ZrO2 (space group P42/nmc), Li on Zr's site, with the pure elements as reservoirs by r2SCAN with HSE06 band edges (remark: not checked against measurements) -> formation energy with Fermi level in mid gap 6.77 eV, most stable charge with Fermi level in mid gap -3 e
ferroelectric LiTaO3, Cl_O defect, with the pure elements as reservoirs by hybrid DFT (HSE06) (remark: not checked against measurements) -> formation energy with Fermi level in mid gap 2.27 eV, most stable charge with Fermi level in mid gap 1 e, formation energy with Fermi level at valence band top (charge +1) -0.47 eV, formation energy with Fermi level at valence band top (charge 0) 4.67 eV
BN (space group F-43m, cubic), As_B defect, with the pure elements as reservoirs by hybrid DFT (HSE06) (remark: not checked against measurements) -> formation energy with Fermi level in mid gap 9.84 eV, most stable charge with Fermi level in mid gap 2 e, formation energy with Fermi level at valence band top (charge +2) 4.05 eV, formation energy with Fermi level at valence band top (charge +1) 8.01 eV, formation energy with Fermi level at valence band top (charge 0) 12.32 eV
sapphire (Al2O3), Rh_Al defect, with the pure elements as reservoirs by hybrid DFT (HSE06) (remark: a hybrid suits this metal reservoir poorly; not checked against measurements) -> formation energy with Fermi level in mid gap 6.03 eV, most stable charge with Fermi level in mid gap 0.00 e, formation energy with Fermi level at valence band top (charge +2) 4.12 eV, formation energy with Fermi level at valence band top (charge +1) 4.44 eV, formation energy with Fermi level at valence band top (charge 0) 6.03 eV, formation energy with Fermi level at valence band top (charge -1) 11.38 eV
YAl3N4 (space group Cm, monoclinic), Ti_Y defect, an ordered alloy, with the pure elements as reservoirs by hybrid DFT (HSE06) (remark: a hybrid suits this metal reservoir poorly; not checked against measurements) -> formation energy with Fermi level in mid gap -1.98 eV, most stable charge with Fermi level in mid gap 1 e, formation energy with Fermi level at valence band top (charge +1) -3.85 eV, formation energy with Fermi level at valence band top (charge 0) -0.50 eV
hexagonal La2O3 (space group P-3m1, trigonal), Mo_La defect, with the pure elements as reservoirs by hybrid DFT (HSE06) (remark: a hybrid suits this metal reservoir poorly; not checked against measurements) -> formation energy with Fermi level in mid gap 4.71 eV, most stable charge with Fermi level in mid gap 2 e, formation energy with Fermi level at valence band top (charge +4) -3.44 eV, formation energy with Fermi level at valence band top (charge +3) -2.91 eV, formation energy with Fermi level at valence band top (charge +2) -0.56 eV, formation energy with Fermi level at valence band top (charge +1) 2.64 eV
zincblende SiC, Se_C defect, with the pure elements as reservoirs by r2SCAN with HSE06 band edges (remark: not converged with the cell's size; not checked against measurements) -> formation energy with Fermi level in mid gap 2.43 eV, most stable charge with Fermi level in mid gap 2 e
ZB InP, Ba_In defect, with the pure elements as reservoirs by r2SCAN+rVV10 with HSE06 band edges (remark: not converged with the cell's size; not checked against measurements) -> formation energy with Fermi level in mid gap 0.91 eV, most stable charge with Fermi level in mid gap 0.00 e
cubic ZnSe, N_i defect, with the pure elements as reservoirs by rev-vdW-DF2 with HSE06 band edges (remark: a lower state may be missing; not checked against measurements) -> formation energy with Fermi level in mid gap 3.64 eV, most stable charge with Fermi level in mid gap 0.00 e
1T-HfS2 (space group P-3m1), O on S's site, with the pure elements as reservoirs by rev-vdW-DF2 with HSE06 band edges (remark: not checked against measurements) -> formation energy with Fermi level in mid gap -2.39 eV, most stable charge with Fermi level in mid gap 0.00 e
zincblende BP (space group F-43m, cubic), H_P defect, with the pure elements as reservoirs by r2SCAN with HSE06 band edges (remark: not checked against measurements) -> formation energy with Fermi level in mid gap 4.88 eV, most stable charge with Fermi level in mid gap 0.00 e
wurtzite CdSe (space group P63mc), interstitial H, with the pure elements as reservoirs by rev-vdW-DF2 with HSE06 band edges (remark: not checked against measurements) -> formation energy with Fermi level in mid gap 0.70 eV, most stable charge with Fermi level in mid gap 1 e
GeSi3 (space group P-4m2, tetragonal), F_i defect, an ordered alloy, with the pure elements as reservoirs by hybrid DFT (HSE06) (remark: a lower state may be missing; not checked against measurements) -> formation energy with Fermi level in mid gap -1.78 eV, most stable charge with Fermi level in mid gap 1 e, formation energy with Fermi level at valence band top (charge +1) -2.25 eV, formation energy with Fermi level at valence band top (charge -1) -1.04 eV
zinc-blende CdS (space group F-43m), In on Cd's site, with the pure elements as reservoirs by rev-vdW-DF2 with HSE06 band edges (remark: not checked against measurements) -> formation energy with Fermi level in mid gap -0.31 eV, most stable charge with Fermi level in mid gap 1 e
monoclinic As2Te3, W_As defect, on the 4i site with 6 Te neighbours at a mean 2.87 Å, with the pure elements as reservoirs by rev-vdW-DF2 with HSE06 band edges (remark: not checked against measurements) -> formation energy with Fermi level in mid gap 1.19 eV, most stable charge with Fermi level in mid gap 1 e
gamma-InSe (space group R3m, rhombohedral), Na_i defect, with the pure elements as reservoirs by rev-vdW-DF2 with HSE06 band edges (remark: a lower state may be missing; not checked against measurements) -> formation energy with Fermi level in mid gap -1.09 eV, most stable charge with Fermi level in mid gap 1 e
HfZrO4 (space group P21), Mg on Hf's site, an ordered alloy, with the pure elements as reservoirs by rev-vdW-DF2 with HSE06 band edges (remark: not checked against measurements) -> formation energy with Fermi level in mid gap 3.75 eV, most stable charge with Fermi level in mid gap -2 e
beta-Si3N4 (space group P63/m, hexagonal), H_N defect, on the 2c site with 3 Si neighbours at a mean 1.73 Å, with the pure elements as reservoirs by r2SCAN with HSE06 band edges (remark: not checked against measurements) -> formation energy with Fermi level in mid gap 5.48 eV, most stable charge with Fermi level in mid gap 0.00 e
rocksalt MgO, Ga_Mg defect, with the pure elements as reservoirs by hybrid DFT (HSE06) (remark: a lower state may be missing; not checked against measurements) -> formation energy with Fermi level in mid gap 2.38 eV, most stable charge with Fermi level in mid gap 1 e, formation energy with Fermi level at valence band top (charge +1) -0.89 eV, formation energy with Fermi level at valence band top (charge -1) 10.48 eV
2H-WSe2, Ba_W defect, with the pure elements as reservoirs by rev-vdW-DF2 with HSE06 band edges (remark: not checked against measurements) -> formation energy with Fermi level in mid gap 4.26 eV, most stable charge with Fermi level in mid gap -1 e
GaAl7N8 (space group Cm, monoclinic), Zn_Al defect, an ordered alloy, on the 2a site with 4 N neighbours at a mean 1.90 Å, with the pure elements as reservoirs by rev-vdW-DF2 with HSE06 band edges (remark: not checked against measurements) -> formation energy with Fermi level in mid gap 3.28 eV, most stable charge with Fermi level in mid gap -1 e
B4C (space group Cm, monoclinic), P_C defect, on the 2a site with 6 B neighbours at a mean 1.74 Å, with the pure elements as reservoirs by r2SCAN with HSE06 band edges (remark: not checked against measurements) -> formation energy with Fermi level in mid gap 1.23 eV, most stable charge with Fermi level in mid gap 1 e
WO3 (space group P21/c, monoclinic), B_O defect, on the 4e site with 2 W neighbours at a mean 1.91 Å, with the pure elements as reservoirs by r2SCAN with HSE06 band edges (remark: a lower state may be missing; an unsure finite-size correction; not checked against measurements) -> formation energy with Fermi level in mid gap -4.33 eV, most stable charge with Fermi level in mid gap 5 e
GeAsSe (space group Pnna, orthorhombic), Cu_i defect, with the pure elements as reservoirs by r2SCAN+rVV10 with HSE06 band edges (remark: a lower state may be missing; not checked against measurements) -> formation energy with Fermi level in mid gap 0.44 eV, most stable charge with Fermi level in mid gap 1 e
zincblende AlP (space group F-43m, cubic), As_P defect, with the pure elements as reservoirs by r2SCAN with HSE06 band edges (remark: not checked against measurements) -> formation energy with Fermi level in mid gap 0.29 eV, most stable charge with Fermi level in mid gap 0.00 e
rhombohedral GeTe, Hf_Ge defect, with the pure elements as reservoirs by hybrid DFT (HSE06) (remark: a hybrid suits this metal reservoir poorly; not checked against measurements) -> formation energy with Fermi level in mid gap -1.03 eV, most stable charge with Fermi level in mid gap 2 e, formation energy with Fermi level at valence band top (charge +2) -1.76 eV
rhombohedral MoS2, W_Mo defect, with the pure elements as reservoirs by rev-vdW-DF2 with HSE06 band edges (remark: not checked against measurements) -> formation energy with Fermi level in mid gap 0.19 eV, most stable charge with Fermi level in mid gap 0.00 e
cubic Sc2O3 (space group Ia-3), interstitial Si, with the pure elements as reservoirs by rev-vdW-DF2 with HSE06 band edges (remark: a lower state may be missing; an unsure finite-size correction; not checked against measurements) -> formation energy with Fermi level in mid gap 1.74 eV, most stable charge with Fermi level in mid gap 4 e
beta-Ga2O3, Pb_Ga defect, on the 4i site with 6 O neighbours at a mean 2.00 Å, with the pure elements as reservoirs by rev-vdW-DF2 with HSE06 band edges (remark: not checked against measurements) -> formation energy with Fermi level in mid gap 3.15 eV, most stable charge with Fermi level in mid gap 1 e
m-HfO2, Pd_Hf defect, with the pure elements as reservoirs by hybrid DFT (HSE06) (remark: a hybrid suits this metal reservoir poorly; not checked against measurements) -> formation energy with Fermi level in mid gap 10.30 eV, most stable charge with Fermi level in mid gap -2 e, formation energy with Fermi level at valence band top (charge 0) 11.21 eV, formation energy with Fermi level at valence band top (charge -1) 13.53 eV, formation energy with Fermi level at valence band top (charge -2) 15.99 eV, formation energy with Fermi level at valence band top (charge -3) 20.35 eV
Si2ON2 (space group Cmc21), interstitial Mo, with the pure elements as reservoirs by rev-vdW-DF2 with HSE06 band edges (remark: a lower state may be missing; not checked against measurements) -> formation energy with Fermi level in mid gap 6.37 eV, most stable charge with Fermi level in mid gap 1 e
ZnInGaO4 (space group R3m, rhombohedral), Sr_In defect, with the pure elements as reservoirs by r2SCAN with HSE06 band edges (remark: not checked against measurements) -> formation energy with Fermi level in mid gap -0.44 eV, most stable charge with Fermi level in mid gap -1 e